| crystal | case | functional | remark | total energy of the corresponding bulk phase relative to the bulk m-phase (P21/c) [meV per cation] |
|---|---|---|---|---|
| t-HfO<sub>2</sub> (001) slab in vacuum (P42/nmc, 6 cation layers) | indexed with a = 3.6 Å, b = 3.6 Å, c = 5.2 Å, coverage of 4 H<sub>2</sub>O per 25 Å² on each surface | PBEsol on r2SCAN+rVV10 geometries | not checked against measurements | 134.8 |
| a free-standing (001) film of 2 cation layers cut from polar orthorhombic (Pca21) ZrO2 | polar axis c, 1×2 cell, with 1 × (O²⁻ added on the positive face and O²⁻ taken off on the negative face) per 53 Å² cell, faces named by its polarization as cut | r2SCAN+rVV10 | not checked against measurements | 34.8 |
| substrate-free Hf<sub>0.5</sub>Zr<sub>0.5</sub>O<sub>2</sub> film with a thickness of 8 cation layers, cut parallel to the (011) plane of the polar Pca21 crystal | polar axis along [001], Hf and Zr ordered in alternate layers, 1×2 supercell, OH⁻ and H⁺ adsorbed on the positive and negative faces respectively, 3 of each per 75 Å² | r2SCAN+rVV10 | not checked against measurements | 38.7 |